First-principles data

Compound  System  Functional  Remark  Kinematic minimum of the He ion energy for producing the threshold recoil [eV]  Kinematic minimum of the Ne ion energy for producing the threshold recoil [eV]  Kinematic minimum of the Ar ion energy for producing the threshold recoil [eV]  Kinematic minimum of the Kr ion energy for producing the threshold recoil [eV]  Kinematic minimum of the Xe ion energy for producing the threshold recoil [eV]  Minimum electron kinetic energy needed to reach the recoil threshold [keV]
HBr-modified a-InGaZnO4 (3.4 HBr per nm² added to the bare surface)  recoil ejection of Br from the surface, PKA: outermost Br with 1 Br–In bond to the surface, direction: outward normal, cell: 1.16 nm², temperature: 0 K  r2SCAN molecular dynamics  not checked against measurements; the fragment may still share charge with the slab where its flight was stopped; a learned potential made the glass; from the kinematics of one elastic head-on hit from behind, so not a sputtering threshold  24.6  6.95  5.04  4.48  4.76  143
AlN(10-10), with one NH2 on each top Al and one H on each top N  recoil ejection of H from the surface, kick along the outward normal to the H atom, which has 1 H-N bond to the surface and is outermost, 0.93 nm² cell at 0 K  r2SCAN molecular dynamics  not checked against measurements; from the kinematics of one elastic head-on hit from behind, so not a sputtering threshold  8.36  29.7  56.0  114  178  2.47
Si0.5Ge0.5(100)-(2×1) with one H per dimer atom plus 6.5 additional O per nm²  recoil ejection of O from the surface, outward kick perpendicular to the surface on the O atom (1 O-Ge plus 1 O-Si surface bonds, 1.23 Å below the top atom), 1.22 nm² supercell at 0 K  r2SCAN molecular dynamics  not checked against measurements; from the kinematics of one elastic head-on hit from behind, so not a sputtering threshold  17.3  11.3  13.6  20.6  28.7  75.4
clean Ge(100)-p(2×2) buckled-dimer surface after addition of 0.8 O atoms per nm²  recoil ejection of Ge from the surface, θ = 0° kick along the outward normal to Ge, anchored by 2 Ge-Ge and 1 Ge-O bonds, 0.07 Å below the highest atom, 1.28 nm² cell, 0 K  r2SCAN molecular dynamics  this method missed its lab check on differences between elements' cohesive energies; a weaker kick sends it skimming sideways, and might free it in the end; from the kinematics of one elastic head-on hit from behind, so not a sputtering threshold  30.3  8.81  6.55  6.03  6.54  170
uncovered alpha-Al2O3(0001) surface  recoil ejection of O from the surface, O recoil at polar 50° from the outward normal, random open azimuth, O 0.14 Å below the topmost atom with 3 bonds to surface Al atoms, 1.37 nm² slab cell, 0 K  r2SCAN molecular dynamics  not checked against measurements; from the kinematics of one elastic head-on hit from behind, so not a sputtering threshold  22.5  14.6  17.7  26.8  37.3  96.2
bare rutile SnO2(110)  recoil ejection of O from the surface, kicked atom O, the highest in the slab, with 2 O-Sn bonds to the surface, launched at 25° to the outward surface normal, azimuth random among open directions, cell area 1.29 nm², 0 K  r2SCAN molecular dynamics  not checked against measurements; not converged with the k-mesh; from the kinematics of one elastic head-on hit from behind, so not a sputtering threshold  9.98  6.48  7.83  11.9  16.5  44.7
surface obtained by adding 5.6 N atoms per nm² to bare Cu(110)  recoil ejection of N from the surface, outward normal impulse on an outermost nitrogen atom bound to the surface via 4 copper neighbors, 0.72 nm² simulation cell at 0 K  r2SCAN molecular dynamics  this method missed its lab check on differences between elements' cohesive energies; from the kinematics of one elastic head-on hit from behind, so not a sputtering threshold  8.09  5.79  7.28  11.4  16.1  34.6